Simulation summary

crystal	space group	system	theory	remark	result
WC	P-6m2	WC-type structure, in tension along [2-1-10], other stresses relaxed	DFT-r2SCAN	-	volumetric strain at a tensile strain of 1% 0.6 %; volumetric strain at a tensile strain of 2.5% 1.4 %; volumetric strain at a tensile strain of 5% 2.8 %; volumetric strain at a tensile strain of 7.5% 4.2 %; volumetric strain at a tensile strain of 10% 5.6 %; volumetric strain at a tensile strain of 12.5% 6.9 %
alpha-Al2O3	R-3c	As on O's site, charge -1, atom: O with 4 Al at 1.78 to 2.20 Å, 2.8 Å from the defect	DFT-r2SCAN	-	net Bader charge on O in the ground state -1.68 e; shift in the QTAIM atomic charge of O from its value in the defect-free crystal -0.01 e
molybdenum monophosphide	P-6m2	migration of the Co interstitial	HSE06 on r2SCAN geometries	not checked against measurements; a hybrid on so coarse a k-mesh is unreliable in a metal	migration energy along [001] 2.16 eV
a free-standing (101) film of 3 cation layers cut from tetragonal (P42/nmc) HfO2	-	indexed on a 3.6 × 3.6 × 5.2 Å cell, with 4 × (O replaced by 2 F) on each face per 45 Å² cell	r2SCAN+rVV10	not checked against measurements; it may have no barrier to the lower form; only metastable; the k-mesh can miss a band edge	electron affinity (EA) based on the bulk conduction band edge, averaged over the top and bottom surfaces 5.38 eV
reaction H2* + Cl* → HCl* + H* on Al-terminated Al3Ta(110)	-	-	RPBE//rev-vdW-DF2	not checked against measurements	ΔE_r (each adsorbed species calculated separately) 1.42 eV
YNiC2	Amm2	r2SCAN-relaxed structure, a < b < c	LAK	the lattice has imaginary phonons at 295 K in one or more functionals	areal ballistic conductance for transport normal to the (111) plane 0.421 ×10¹⁵ S/m²
wurtzite GaN with Be on 16.7% of the cation sites and Zr on 16.7% of the cation sites	-	stress-free, one quasi-random Ga32Be8Zr8N48 cell	r2SCAN+rVV10	not checked against measurements	piezoelectric coupling coefficient k_t^2 8.8 %
P–Ge pair (neutral atoms, isolated)	-	most stable electronic state found, E = 0 for the dissociated atoms	scalar-relativistic Hartree-Fock	not checked against measurements	E_int at R = 0.2 Å 9100.1 eV; E_int at R = 0.25 Å 5686.1 eV; E_int at R = 0.3 Å 3688.4 eV; E_int at R = 0.35 Å 2485.8 eV; E_int at R = 0.4 Å 1746.6 eV; E_int at R = 0.45 Å 1275.0 eV
clean Mo(110) surface	-	C atom (in CH3; bonded to 3 H, and to 3 Mo of the surface) of the adsorbed product of the step SiMe3* → SiMe2* + Me* (earlier: SiMe3(NMe2) dissociates at its bond to NMe2), 0.89 nm⁻² coverage	r2SCAN+rVV10	the product may have lower forms	minimum bond distance r_min(C–H) 1.11 angstrom; C-H bond length (max) 1.12 angstrom; shortest adsorbate–surface C–Mo distance 2.25 angstrom; maximum C–Mo bond distance to the substrate 2.46 angstrom; height above the topmost non-hydrogen atom of the adsorbate-free surface 1.8 angstrom
α-cristobalite SiO2(101) with 4.9 Si-H per nm²	-	reaction Si-H* + MoOCl4 → Si-(MoOCl4·H)*, 1.63 nm² cell	ωB97M-V//r2SCAN+rVV10	r2SCAN+rVV10 missed its lab check on barriers	barrier height measured from the adsorbed state 1.53 eV; E_TS relative to the separated reactants 0.97 eV
monolayer MoS2 on a polar monolayer of CuInP2S6	-	2×2 on 1×1 cells, the polar layer strained to fit, the polar layer's dipole towards MoS2, which lies on its side with the Cu	r2SCAN+rVV10	not checked against measurements	calculated VBM–CBM gap 1.57 eV
low-density a-InGaZnO4 model with ρ = 5.53 g·cm⁻³	-	Ga atom (bonded to 4 O at 1.81 to 1.90 Å), defect-free, melt-quenched sample 4	HSE06 on r2SCAN geometries	such values missed their lab check; a learned potential made the glass	⁷¹Ga quadrupolar coupling constant C_Q 15.7 MHz
β-trisilicon tetranitride	-	B at the N position, N(2c) site on the C_3 axis, q = 0, B off-center after relaxation	DFT-HSE06	-	on-site force constant of B along the softest direction 12.1 eV/Å²; on-site force constant of B along the intermediate principal axis 29.9 eV/Å²; on-site force constant of B along the stiffest direction 29.9 eV/Å²
gaseous BCpCl2	-	name: dichloro(cyclopentadienyl)borane	ωB97X-D3(BJ)	-	net atomic charge of boron in the Hirshfeld scheme 0.17 e; Hirshfeld (stockholder) charge of coordinated cyclopentadienyl -0.03 e; Hirshfeld charge on each Cl atom -0.08 e
cubic gallium monoarsenide	-	Ru in an interstitial position, lowest-energy structure taken separately for each charge	DFT-r2SCAN	-	relaxation volume in charge state 0 9.7 Å^3; biaxial strain coefficient of the formation energy, (001) plane, tensile strain positive, charge state q = 0 -50 meV/%; strain derivative of the defect formation energy under uniaxial tension along [110], charge state 0 -25 meV/%
aqueous SiH(NH2)2-NHSiH3 + H2O reaction assisted by H3PO4 (Si–N cleavage, cluster model of hydrogen-rich nitride or polysilazane)	-	explicit solvation by 3 further H2O, 1 mol dm⁻³ etchant, associative mechanism as an alternative to the lowest route found	ωB97M-V/SMD//B3LYP-D4	this method missed its lab check; rough, as a constrained structure stands in for a saddle; ωB97M-V's Si-N barriers are far below those from measured etch rates	Gibbs energy of activation at 25 °C taken as the largest increase from the reactants or any preceding minimum 44.4 kJ/mol
In-Zn-O in the amorphous phase (In:Zn at. ratio 2:1)	-	In atom (neighbours O at 2.06, 2.15, 2.17, 2.37 and 2.44 Å; H at 1.81 Å; nearest metal Zn at 3.13 Å; 1.81 Å from the defect) at an O vacancy holding two H (charge 0; as two H on metals; the missing O was bonded to 4 In; nearest metals In at 2.1 Å, In at 2.2 Å, In at 2.7 Å, In at 3.0 Å and In at 3.5 Å)	DFT-r2SCAN	not checked against measurements; a learned potential made the glass; the structure isn't a minimum in HSE06; with the core hole its sign may differ	In 1s XPS binding energy shift (initial-state approximation) referenced to the mean of all In sites in the defect-free film -0.22 eV; In 1s binding energy shift without final-state effects, relative to the same atom in the absence of the defect 0.04 eV
gaseous MoBr2(CO)2⁺	-	doublet, cation of: dibromodicarbonylmolybdenum	B2GP-PLYP-D3(BJ)//ωB97X-D3(BJ)	-	ΔE_elec (quartet − doublet) 0.51 eV
clean Ru(0001) surface	-	reaction RuO4 → RuO3* + O* at a full inhibitor layer of 1,3-dimethylimidazol-2-ylidene (bound by IMe → C5H7N2* + ½ H2; 3.8 per nm²), less one molecule per cell,, A = 1.57 nm² per cell	optB88-vdW//r2SCAN+rVV10	not checked against measurements; a structure isn't fully relaxed; its electronic state is in doubt; other bonds change too	final-state energy with products adsorbed, relative to reactants at infinite separation -5.07 eV
Se adsorbed on free-standing single-layer 2H-WS2	-	-	DFT-HSE06	such sites, shapes and spins missed their lab check	height of the Se atom above the outermost atomic plane (q = 0) 2.06 angstrom; Bader charge of the Se atom in charge state 0 -0.08 e; total magnetic moment (spin only) in charge state -1 1 μ_B; d_NN(Se–S), q = -1 2.17 angstrom; height of the Se atom above the outermost atomic plane (q = -1) 2.22 angstrom; Bader charge of the Se atom in charge state -1 -0.29 e
bare Si(100), with buckled dimers (p(2×2))	-	Ti atom (bonded to 4 O, and to 2 Si of the surface) of intact adsorbed Ti(OMe)4, coverage 0.85 per nm²	PBEsol ΔSCF on r2SCAN+rVV10 geometries	not checked against measurements; less sure, as electrons probably drifted into a level that the hole pulls down; less sure for a transition metal in a compound	core-level Ti 2p3/2 binding-energy shift (relative to Ti bonded to 4 O in gaseous Ti(OMe)4) -0.76 eV
TiO2 glass	-	one He atom	transition-state theory on r2SCAN on r2SCAN+rVV10 geometries	not checked against measurements; a learned potential made the glass; uncertain by an order of magnitude or more; a real film may be far more permeable; in some cells what the saddle joins is unconfirmed, or the barrier is only a lower bound for its path	5-cell median of log₁₀ permeability at 25 °C in the dilute limit, with permeability in mol·m/(m²·s·Pa) -36.7; 5-cell median of log₁₀ permeability at 200 °C in the dilute limit, with permeability in mol·m/(m²·s·Pa) -28.0; 5-cell median of log₁₀ permeability at 400 °C in the dilute limit, with permeability in mol·m/(m²·s·Pa) -23.6
β-carborundum	-	La at the Si position, neutral charge state with 1 unpaired electron	PBEsol (partly with r2SCAN force constants) + T-matrix and Boltzmann transport	the same calculation in r2SCAN missed its lab check; leaves out scattering by the defect's spin or reorientation; may not be converged in the phonon mesh; from a small supercell, whose images affect the defect strongly; sensitive to a small gap between the defect's levels	defect concentration for a 10% reduction in lattice thermal conductivity at 300 K 6.4e+17 cm^-3; defect concentration for a 50% reduction in lattice thermal conductivity at 300 K 2.2e+19 cm^-3
clean Cu2O(111) surface	-	ordered monolayer of the carboxylic acid C7H6O2 (R-COOH → RCOO* + H*, R = phenyl, H* on a surface anion), coverage 4.84 molecules nm⁻², 3 per surface cell	optB88-vdW on rev-vdW-DF2 geometries	not checked against measurements; a non-stoichiometric surface may be more stable; not every molecule is bonded to the surface; protons moved, so the layer isn't quite the equation's product; includes a rearrangement of the surface	SAM formation energy per molecule vs the unfunctionalized surface and gas-phase precursor (negative if exothermic) -1.81 eV
a-SiC:H (42 at.% H, Si40C44H60)	-	reaction Si-H + HCl → Si-Cl + H2 of one molecule with one Si-H bond, one representative scissile bond of 1.51 Å, first coordination shells: 1 H and 3 C around the attacked Si, 1 Si around the leaving H	rev-vdW-DF2 on r2SCAN+rVV10 geometries	not checked against measurements; the glass is a bond-switching model	pre-reactive complex energy relative to the separated reactants (free molecule and empty glass) 0.13 eV
OsAl	Pm-3m	Cl in an interstitial position, ground-state configuration, Cl adjacent to 2 Al and 4 Os, Cl2 gas as the Cl reservoir	DFT-r2SCAN	not checked against measurements	dissolution energy neglecting zero-point vibrations 5.98 eV; ZPE-corrected solution energy 6.03 eV
reaction Ru(cyclo[C(CHCH3)CHCHCHCH])(EtCp)* → Ru(EtCp)* + cyclo[C(CHCH3)CHCHCHCH]* on Al-terminated RuAl(100)	-	-	RPBE//rev-vdW-DF2	a bond is so stretched that an adsorbate may be little more than its pieces	E_a from the adsorbed reactant 0.02 eV
gaseous Ga(CF3)	-	name: (trifluoromethyl)gallium	ωB97M-V//ωB97X-D3(BJ)	-	E(cation, optimized) − E(cation, neutral geometry) -0.68 eV; energy of the relaxed anion relative to the anion at the neutral geometry -0.08 eV
the reaction NH3* + F* → NH2* + HF* on Al-terminated γ-TiAl(110)	-	-	optB88-vdW//rev-vdW-DF2	not checked against measurements	ΔE_r (each adsorbed species calculated separately) 1.11 eV
Ni substituting for Al at the coincidence interface of NiAl(110) with Si-terminated 3C-SiC(111)	-	1 antisite/1.16 nm², 10:14 surface-cell match, twist angle 10.9°, strain in SiC of 1.4% and -0.6%	RPBE	not checked against measurements; an idealized interface, with no sites tried inside the SiC	energy change on moving the solute from a substitutional site in bulk NiAl to the most stable segregation site -0.33 eV
3C-SiC (F-43m) with Bi on 1.56% of the Si sites (7.6×10²⁰ cm⁻³)	-	periodic array of neutral dopants, at the undoped r2SCAN lattice	DFT-r2SCAN	not checked against measurements	mean lattice strain Δa/a on cell relaxation 0.307 %; ratio of linear lattice strain to dopant concentration, ε/N 4.07 Å^3; calculated lattice-strain contribution to the doping-induced band gap change 0.006 eV
the gas-phase dissociative electron attachment e⁻ + POF → PO⁻ + F	-	-	ωB97M-V//ωB97X-D3(BJ)	not checked against measurements	thermodynamic energy threshold E_thr at 0 K 4.63 eV